Computed values

## AgCsO in I4/mmm, no. 139, V_Cs^{0}, periodic cell with 36 atoms
r²SCAN results
mean outward shift of the defect site's first shell of neighbours: 0.222 Å
largest shift of a host atom: 0.265 Å

## Zn3Mo2O9 in P21/m, As substituting for O (site 7 of 7), 1 in 18
r²SCAN+rVV10 results
net spin moment of the cell: 1 μB
largest spin moment on one atom: 0.364 μB